Calculated properties

compound & space group & system & functional & remark & result \\
\hline
isolated Si⁰–Pb⁰ atom pair & - & minimum-energy electronic state among those found & scalar-relativistic r²SCAN & - & energy spacing of the two most stable electronic configurations identified at an interatomic distance of 0.25 Å 0.50 eV; energy spacing of the two most stable electronic configurations identified at an interatomic distance of 0.3 Å 0.15 eV; energy spacing of the two most stable electronic configurations identified at an interatomic distance of 0.35 Å 0.19 eV; energy spacing of the two most stable electronic configurations identified at an interatomic distance of 0.4 Å 0.31 eV; energy spacing of the two most stable electronic configurations identified at an interatomic distance of 0.45 Å 0.33 eV; energy spacing of the two most stable electronic configurations identified at an interatomic distance of 0.5 Å 0.36 eV \\
fcc Cu(111) / Zr-terminated CuAl2-type Zr2Si(110) junction & - & layers listed bottom to top, 13:3 commensurate supercell, up to 1.4% strain, close-packed directions misaligned by 11° between successive crystals & PBEsol + Landauer transport & the same calculation in r2SCAN missed its lab check on sharp joins of pure metals; an idealized interface & RA product 3.76 fΩ m²; average electron reflection coefficient, incident from the bottom Cu 84.5 %; mean backscattering probability for electrons from the upper Zr$_2$Si 45.2 %; Landauer conductance per unit area 0.1726 ×10¹⁵ S/m² \\
amorphous InGaZnO$_4$ quenched at 3 K/ps & - & Ga atom (bonded to 5 O at 1.88 to 2.18 Å), quenched sample no. 1, free of defects & LAK on r²SCAN geometries & such values missed their lab check; a learned potential made the glass; the sign means little, as η is near 1 & ⁷¹Ga quadrupolar coupling constant C_Q -16.7 MHz \\
germanium (Ge) & - & substitutional Pd, BTE-RTA at 300 K, neutral defect density of 1e20 cm^-3 & PBEsol (partly with r²SCAN force constants) + T-matrix and Boltzmann transport & the same calculation in r2SCAN missed its lab check; the change in the bonds probably reaches beyond the atoms calculated; rough, as its electronic state depends on the k-points; the host's gap nearly or wholly closes in this functional; rough, as an atom is too loosely held to be harmonic; the force constants are rough & frequency below which phonons carry 50% of the heat 2.3 THz; phonon mean free path at 50% cumulative thermal conductivity 52 nm \\
gas-phase dissociative attachment (e + ZnCl$_2$(OH$_2$) → Cl + ZnCl(OH$_2$)⁻, anion made up of weakly associated fragments) & - & - & ωB97M-V//ωB97X-D3(BJ) & not checked against measurements & thermodynamic threshold (T = 0 K) 2.36 eV \\
(001)-oriented monoclinic HfO$_2$ on amorphous SiO$_2$ & - & O atom (bonded to 2 Hf at 1.92 to 1.94 Å with an angle of 154°; 0.6 Å into the monoclinic HfO2 from the interface) in a stack & HSE06 ΔSCF & atoms' shifts narrowly missed their lab check; one small model of the interface & ΔE$_B$(O 1s) relative to the average inside monoclinic HfO$_2$ -0.71 eV \\
Pd2Be & I4/mmm & - & r²SCAN + spin-orbit coupling + Boltzmann transport & the same calculation in r2SCAN missed its lab check & phonon-limited electrical resistivity along a at 373 K 3.90 micro-ohm cm; ρ$_{ph}$ along the c axis at 373 K 6.35 micro-ohm cm; phonon-limited electrical resistivity at 373 K, averaged over directions 4.48 micro-ohm cm \\
Zn-Hf co-doped wurtzite AlN with 12.5% Zn and 12.5% Hf on the cation sites & - & zero pressure, one Al$_{36}$Zn$_6$Hf$_6$N$_{48}$ SQS, single-domain state & HSE06 & the same calculation in r2SCAN+rVV10 missed its lab check & piezoelectric coefficient d$_{33}$ 12.3 pm/V; piezoelectric coefficient d$_{31}$ -4.6 pm/V; piezoelectric coefficient d$_{15}$ -2.7 pm/V; clamped-film piezoelectric coefficient d33,f along c 8.10 pm/V \\
gas-phase dissociative ionization e⁻ + GeMe2(iPr) → GeMe(iPr) + CH3⁺ + 2 e⁻ & - & - & ωB97M-V//ωB97X-D3(BJ) & not checked against measurements & thermodynamic threshold (T = 0 K) 11.80 eV \\
gaseous SbH2(OiPr) & - & name: dihydrido(isopropoxo)antimony & ωB97M-V without VV10//ωB97X-D3(BJ) & not checked against measurements & isotropic static electronic polarizability 12.7 Å^3 \\
gas-phase ion-pair formation e⁻ + InMe2F → InMeF⁺ + CH3⁻ + e⁻ & - & - & ωB97M-V//ωB97X-D3(BJ) & not checked against measurements & thermodynamic threshold (T = 0 K) 9.80 eV \\
a-Si$_3$N$_4$ slab terminated by NH$_2$ (4.3 nm⁻²) and NH (4.3 nm⁻²) & - & reaction Mo(PhEt)2 → Mo(PhEt)* + PhEt (Mo(PhEt)2 = bis(ethylbenzene)molybdenum) at a full inhibitor layer of acetic acid (bound by AcOH + NH2* → C2H3O2* + NH3; 4.3 per nm²), less one molecule per cell,, surface cell area 1.16 nm² & HSE06-D3(BJ)//r²SCAN+rVV10 & not checked against measurements; from a constrained structure, not a true saddle; its edge-sharing tetrahedra may be unusually reactive; one patch of a glass that a learned potential made; the slab has a lower form; the true top may be higher & transition-state energy relative to the separated reactants 0.99 eV; E$_a$ from the adsorbed state 2.10 eV; inhibitor-induced shift in transition-state energy (inhibited minus uninhibited surface, each at its best site) 0.30 eV \\
Si(111) with a monolayer of H in on-top sites (one per top-layer Si) & - & recoil ejection of SiH from the surface, kick 25° from the outward normal at a random open azimuth to the group SiH as a whole, which has 3 Si-Si bonds to the surface and whose Si lies 1.50 Å below the highest atom, 1.15 nm² cell at 0 K, one trajectory after a recoil of 10.03 eV & r²SCAN molecular dynamics & - & maximum attractive force on the departing SiH 4.68 eV/Å; upward displacement of the SiH at maximum restoring force 1.10 Å; polar ejection angle θ of SiH at the moment of escape 66 °; lateral KE of the ejected SiH as it comes clear 1.33 eV; rovibrational kinetic energy of SiH as it clears the surface 0.13 eV; kinetic energy in the slab upon escape of the SiH species 0.80 eV \\
amorphous oxide with a metal composition of In:Ga:Zn = 2:1:1 & - & O atom (bonded to 3 In and 1 Ga; 3.28 Å from the defect) at an O vacancy (charge 0; the missing O was bonded to 3 In; nearest metals In at 1.7 Å, In at 1.9 Å, In at 2.3 Å, In at 3.1 Å and Ga at 3.3 Å) & r2SCAN & such values missed their lab check; a learned potential made the glass & C_Q (e²qQ/h) of ¹⁷O -2.00 MHz; EFG asymmetry parameter η 0.85 \\
the reaction ZnBr2* → ZnBr* + Br* on Mo(110) & - & - & RPBE//rev-vdW-DF2 & no saddle, as the path falls straight to the products; a reactant or product has no intact minimum & highest energy on the proposed pathway, relative to the vapor-phase reactant -1.78 eV \\
electron-induced loss of a singly charged bromine cation from gas-phase SiF$_3$Br leaving neutral SiF$_3$ and 2 free electrons & - & - & r²SCAN-D4//ωB97X-D3(BJ) & not checked against measurements & thermodynamic threshold (T = 0 K) 15.99 eV \\
Cu (single atom) / pristine free-standing graphene & - & - & r²SCAN+rVV10 & this method missed its lab check & E$_b$ at the lowest-energy site, relative to the free atom (positive = bound) 0.63 eV; ΔE$_{TS}$ for atom permeation, referenced to the gas-phase atom 7.93 eV; energy relative to bulk Cu at its deepest site 3.51 eV; E$_{TS}$ for penetration vs. bulk Cu 12.07 eV \\
adsorbed N$_2$O on a fluorinated α-Al$_2$O$_3$ (0001) surface carrying 15.3 bridging F atoms per nm² & - & associative (non-dissociative) adsorption at 0.73 nm⁻² & ωB97M-V//r²SCAN+rVV10 & not checked against measurements & adsorption energy, defined as E(adsorbate/surface) − E(surface) − E(free adsorbate) -0.18 eV \\
gas-phase oxidative addition Cu(hfac) + H2 → CuH2(hfac) & - & hfac: hexafluoroacetylacetonate & PBE0-D3(BJ) on a saddle from the learned potential OrbMol-v2 & not checked against measurements; DFT didn't confirm this saddle & transition-state electronic energy relative to the separated reactants (triplet path, step 2 of 2) 274.4 kJ/mol \\
amorphous oxide of Ga and Zn in the atomic ratio 5:1 & - & O atom (bonded to 2 Ga and 1 Zn; 2.50 Å from the defect) at interstitial H (charge -1; as H on metal; nearest metals Ga at 1.5 Å, Ga at 1.8 Å, Ga at 3.0 Å, Ga at 3.1 Å and Ga at 3.2 Å) & LAK on r²SCAN geometries & such values missed their lab check; a learned potential made the glass; usually not the lowest form at this charge & C_Q (e²qQ/h) of ¹⁷O 3.16 MHz \\
LaPd & Cmcm & - & r2SCAN & not checked against measurements & G/A (ballistic) across (111) 0.658 ×10¹⁵ S/m²; orientation-averaged ballistic conductance per unit area 0.613 ×10¹⁵ S/m² \\
tetragonal rutile tin(IV) oxide & - & Ti-for-Sn substitution, BTE-RTA at 300 K, neutral defect density of 1e20 cm^-3 & PBEsol (partly with r²SCAN force constants) + T-matrix and Boltzmann transport & the same calculation in r2SCAN missed its lab check & frequency below which phonons carry 50% of the heat 2.8 THz; phonon mean free path at 50% cumulative thermal conductivity 63 nm \\
Sc/Nb co-substituted Pca2₁ ZrO$_2$ (Sc on 12.5% of cation sites, Nb on 12.5% of cation sites) & - & zero external stress, single Zr$_{24}$Sc$_4$Nb$_4$O$_{64}$ SQS cell, lowest-lying free (unconstrained) switching path found, 32-f.u. cell & PBEsol & not checked against measurements & switching barrier E$_b$ 35.2 meV per formula unit \\
4H-SiC & P63mc & interstitial F next to interstitial O, 4H polytype, charge +1, Cs symmetry, local vibrational mode: the only one, mainly a stretch of C-O & RPBE at r²SCAN's lattice & - & harmonic frequency 1145 cm⁻¹ \\
bare Pt(111) & - & one impact of a neutral 6.8 eV Xe atom, incident at 45° from the normal, on a line that passes 0.89 Å from Pt at the top and 1.11 Å from Pt at the top, slab at 0 K, at the moment of the greatest force on the projectile & r2SCAN & not checked against measurements; one trajectory, not a mean & PE vs. resting slab + distant projectile 3.35 eV \\
single Ru adatom on the Al/Ru-terminated surface of the Os$_2$Al$_3$-type Ru$_2$Al$_3$(110) slab & - & unreconstructed & RPBE + transition-state theory with r²SCAN vibrations & the same calculation in r2SCAN missed its lab check on pure metals' adatoms; its lowest form is Ru on Al's site plus Al adatom; uses lower magnetic states in which it wasn't relaxed; this ideal face wouldn't be stable in equilibrium & log₁₀(D$_⊥$ / cm² s⁻¹) of the defect at 300 °C, perpendicular to [-110] -12.1; log10 of the surface mass-transport diffusivity δD (cm³/s) at 100 °C across [-110], stoichiometric crystal -44.9; log10 of the surface mass-transport diffusivity δD (cm³/s) at 300 °C across [-110], stoichiometric crystal -32.6; log10 of the surface mass-transport diffusivity δD (cm³/s) at 400 °C across [-110], stoichiometric crystal -29.2 \\
unsupported (110) nanosheet comprising 2 cationic layers of t-HfO$_2$ (P42/nmc) & - & indices w.r.t. 3.6×3.6×5.2 Å cell, O swapped for 2 F on both sides, 2× per side per 26 Å² & r²SCAN+rVV10 & not checked against measurements; the film left that phase as it relaxed, and what it became depends on the search & eff. coordination no., cation layer 1 from the surface, avg. of both faces 6.9 \\
ceria (CeO2) & Fm-3m & interstitial Cu & r²SCAN with HSE06 band edges & a lower state may be missing; less sure for a partly filled d or f shell; r2SCAN misplaces the host's 4f levels; the host's gap may be too narrow & charge-state transition level (3+/2+) referenced to the VBM 0.83 eV; charge-state transition level (3+/2+) under the CBM 2.80 eV; charge-state transition level (2+/+) referenced to the VBM 1.41 eV; charge-state transition level (2+/+) under the CBM 2.22 eV \\
reaction Rh(EtCp)* → Rh* + (EtCp)* on Rh(111) & - & - & rev-vdW-DF2 & DFT didn't follow the whole path & d(Rh–C) at the transition state for the bond being cleaved 2.15 Å; magnitude of the TS imaginary frequency with the slab atoms held fixed 109 cm⁻¹; net adsorbate charge at the transition state from Bader analysis -0.09 e; zero-point energy correction to the forward activation energy -0.11 eV \\
amorphous Ga-Zn oxide (Ga:Zn = 1:5) & - & O atom (bonded to 1 Ga and 2 Zn at 1.83 to 2.00 Å), defect-free, quenched sample 2 & HSE06 on r²SCAN geometries & such values missed their lab check; a learned potential made the glass & C_Q (e²qQ/h) of ¹⁷O 5.08 MHz \\
overall reaction IrH(PF$_3$)$_4$(g) + (1/3) Si$_3$H$_8$(g) = IrSi(s) + 4 PF$_3$(g) + (11/6) H$_2$(g) & - & - & r²SCAN+rVV10//rev-vdW-DF2 & this method missed its lab check, putting depositions too far uphill & reaction energy without zero-point or thermal corrections 1.36 eV; free energy of reaction, ΔG$_r$, at 200 °C and a partial pressure of 1 bar for each gas -2.03 eV; free energy of reaction, ΔG$_r$, at 300 °C and a partial pressure of 1 bar for each gas -2.66 eV; free energy of reaction, ΔG$_r$, at 400 °C and a partial pressure of 1 bar for each gas -3.28 eV \\
Ta(CH$_3$O)$_3$(NH)* → Ta(CH$_3$O)$_2$(NH)* + CH$_3$O* on the N-terminated ε-TaN(10-11) surface & - & - & r²SCAN+rVV10//rev-vdW-DF2 & the same calculation in rev-vdW-DF2 missed its lab check & forward activation barrier from the adsorbed reactant 0.62 eV \\